Computed values

When the (111) face of half-Heusler MnAuSn is calculated with r²SCAN, the surface energy is 1.0 J/m2.

When CdCN2 (space group R-3m) is calculated with HSEsol, the net magnetic moment is 0.0 μB/atom.

We ran PBEsol on the dilute limit of Cu doping in TaVB₂ (space group Cmcm) and found that its heat of solution of Cu is 2.07 eV, its heat of solution of Cu at saturation is 2.07 eV, its change of volume by one atom of Cu is 7.9 Å³ and its excess of the heat at saturation over that from the element is 0.00 eV.

We ran HSE06 with spin-orbit coupling where it matters, at 300 K on NiAs-type MgSe (space group P63/mmc) and found that its density-of-states mass of the holes in HSE06 is 1.05 mₑ.

When NdAgO₂ (space group R-3m) is calculated with HSE06 (remark: 4f levels left out), the theoretical band gap is 4.0 eV.

We ran r²SCAN on Si₃₃C₃₁ (space group P-43m) and found that its formation energy is -0.2 eV/atom.

We ran r²SCAN on Cr2NbO6 (space group P42/mnm) and found that its formation energy is -2.5 eV/atom.

We ran r²SCAN+rVV10 on KLa₅Th₂O₂ (space group C2/m) and found that its formation energy is -1.1 eV/atom.